A Vac<sub>Cu</sub>[0] center in cuprostibite (Cu<sub>2</sub>Sb) (Wyckoff 2c, x = 0.25, y = 0.25, z = 0.27, copper-rich) was studied in DFT (r2SCAN), where its formation energy before geometry optimization equals 0.02 eV and its variation of the total magnetic moment equals 0.0 μ_B.
The (10-10) surface plane of BaLaPt<sub>2</sub>Zn<sub>2</sub> in P-3m1, No. 164 (terminated by PtZn over BaLa) was studied in DFT (r2SCAN), where its electron work function equals 3.59 eV.